DFT results

## silicon diselenide (space group I-42d)
r2SCAN+rVV10 results
crystallographic density D_x: 4.03 g/cc
E_compound − E_competing phases: -500 meV/atom
cohesive energy: 3.91 eV per atom
measured: SiSe2 (phase not stated): density = 3.665 g/cm³, cohesive energy = 3.61 eV per atom (heats of formation)

## Li2Mg3Al2Te2Se5 (space group P-3m1)
r2SCAN results
shear modulus: 18 GPa
elastic modulus: 45 GPa

## LaAcO2(O2) (space group C2/m)
r2SCAN+rVV10 results
magnetization M: 0.00 μB per atom

## Rb9NaCu2O6 (space group C2/m)
r2SCAN+rVV10 results
crystallographic density D_x: 4.04 g/cc
cohesive energy: 3.02 eV per atom

## PbTi3O7 (space group R-3)
r2SCAN results
magnetization M: 0.00 μB per atom

## Ca3CdZnAs2S2 (space group R-3m)
r2SCAN+rVV10 results
bulk modulus B: 62 GPa

## Y2ZnSe4 (space group Pnma)
r2SCAN+rVV10 results
heat of formation: -1.78 eV per atom

## Ba3VO5 (space group P4/ncc)
HSE06 results
computed band gap: 2.52 eV

## ErMgPd (space group P-62m), (10-10)-oriented surface
r2SCAN results
specific surface energy: 1.16 J/m²

## magnesium metavanadate (space group Pbcn)
r2SCAN+U results
shear modulus: 33 GPa
elastic modulus: 85 GPa

## Sc2Rh3Bi2 (space group I4/mmm), (001)-oriented surface
r2SCAN results
remark: on (001), O nearest to Bi, H to Rh
r2SCAN H2O(g) dissociative chemisorption barrier: 2.00 eV
activation barrier E_a for H2O(ads) dissociation calculated with the r2SCAN functional: 2.11 eV
transition-state energy E_TS for dissociative adsorption of H2O (r²SCAN): 2.00 eV
E_FS(H2O dissociation, adjacent fragments, r²SCAN): 1.84 eV

## Ag23CdTcSb7O32 (space group C2)
r2SCANh results
heat of formation: -0.80 eV per atom

## Zn2SI2 (space group P3m1)
r2SCAN+rVV10 results
heat of formation: -0.61 eV per atom

## Sr3Cu3Mn2O4Se3 (space group Pm)
r2SCAN results
largest local moment: 3.69 μB
saturation magnetic polarisation J_s: 0.00 T
modulus of the electron spin polarization P(E_F): 10 %
E(lowest non-FM order) − E(FM): -40 meV per magnetic atom

## Ca3Pt2 (space group P4/mbm), (201) surface
r2SCAN results
specific surface energy: 0.81 J/m²

## NbPdAs8 (space group P-31c)
r2SCAN+rVV10 results
shear modulus: 68 GPa
elastic modulus: 168 GPa